Calculated properties

Calculations on ScTaO₄ (Cmmm) with revTPSS (remark: doubtful) yield a conduction-band effective mass of 0.88 m₀.

With DFT (LDA), we obtain for wolframite-type GaTaO₄ a conduction-band effective mass of 0.91 m₀.